Calculated properties

r2SCAN + one-dimensional multiphonon theory with HSE06 coupling run on diamond cubic Si [Fd-3m], interstitial Ta, net spin 2 μB at charge +1 and 1 μB at charge 0 (remark: the spin is unsure; from an extrapolated curve; other routes probably dominate; such values missed their lab check badly, and real capture can be far faster) finished: direct nonradiative multiphonon electron capture cross section at T = 300 K, initial charge state +1 = 3.8e-18 cm², direct NMP hole capture cross section, 300 K, charge state 0 = 1.3e-18 cm²